Simulation summary

* gas-phase reaction SbF → Sb + F: PBE0-D3(BJ) initial-state Sb-F bond length for the ligand that is lost 1.920 Å, total Wiberg-Mayer bond order to the leaving ligand 0.72, relaxed stretching force constant of the bond being broken 362 N/m, Bader charge of the leaving ligand in the reactant -0.71 e, bond snapping energy (electronic, unrelaxed fragments) 401 kJ/mol
* the gas-phase reaction SbFCl2 → SbCl2 + F: PBE0-D3(BJ) initial-state Sb-F bond length for the ligand that is lost 1.898 Å, total Wiberg-Mayer bond order to the leaving ligand 0.63, relaxed stretching force constant of the bond being broken 382 N/m, Bader charge of the leaving ligand in the reactant -0.71 e, bond snapping energy (electronic, unrelaxed fragments) 445 kJ/mol